Simulation summary

formula & space group & system & functional & remark & off-site displacement of N relative to the nearest Au site of the defect-free lattice [Å] \\
\hline
Al1 Au1 & P2$_1$/m, monoclinic & N at a vacancy of Au near Au on Al's site, replacing one 2e Al atom whose nearest neighbor is Au at 2.59 Å, cell with β = 92° & r²SCAN & may depend on the cell's size; probably only metastable against splitting into two defects & 1.70 \\